Calculated properties

r2SCAN predicts that YUBi₂ (space group P4/mmm, no. 123) (remark: doubtful) has a ΔE_mix vs. Fm3̄m UBi and Fm3̄m YBi of 9.766 meV per atom.